With r2SCAN+rVV10//rev-vdW-DF2, we obtain for the reaction CH3NC(CH3)(O)NCH3* → CH3NC(CH3)O* + CH3N* on Rh(111) (remark: the same calculation in rev-vdW-DF2 missed its lab check; the slab's lower magnetic state isn't used) an Ea from the adsorbed reactant of 0.29 eV. With r2SCAN+rVV10//rev-vdW-DF2, we obtain for the reaction CH3CH(C)CH3* → CH3C(C)CH3* + H* on Al/Co-terminated CoAl(110) (remark: the same calculation in rev-vdW-DF2 missed its lab check; the slab's lower magnetic state isn't used) an Ea from the adsorbed reactant of 0.54 eV. With r2SCAN+rVV10//rev-vdW-DF2, we obtain for dissociation of adsorbed SiH3F into adsorbed SiH3 and an adsorbed F atom on Si-terminated IrSi(011) (axes b < a < c) (remark: the same calculation in rev-vdW-DF2 missed its lab check; it probably has a faster way to split) an Ea from the adsorbed reactant of 0.36 eV and a TS energy vs. gas-phase reactant of -0.01 eV. Calculations on the bond scission of adsorbed CH2C that gives CHC* and H* on ruthenium (10-15) with r2SCAN+rVV10//rev-vdW-DF2 (remark: the same calculation in rev-vdW-DF2 missed its lab check) yield an Ea from the adsorbed reactant of 0.26 eV. With RPBE//rev-vdW-DF2, we obtain for the reaction cyclo[CH(SiH)CHCHCHCH]* → (Cp)* + SiH* on Ni/Si-terminated NiSi(111) an Ea from the adsorbed reactant of 0.32 eV. With RPBE//rev-vdW-DF2, we obtain for NO* + * → N* + O* on Si-terminated NbSi2(10-12), with * a surface site (remark: the surface itself rearranges) an Ea from the adsorbed reactant of 0.30 eV. With optB88-vdW//rev-vdW-DF2, we obtain for the reaction Al(N(CH3)2)3F* → Al(N(CH3)2)2F* + N(CH3)2* on Al-terminated γ-TiAl(110) (remark: the same calculation in rev-vdW-DF2 missed its lab check) an Ea from the adsorbed reactant of 0.60 eV. With rev-vdW-DF2, we obtain for *CH3CH(CH3)CH3 → *CH3CH(CH2)CH3 + *H on the Al/Ni-terminated NiAl(110) facet (remark: this method missed its lab check) an Ea from the adsorbed reactant of 1.39 eV and a TS energy vs. gas-phase reactant of 1.02 eV.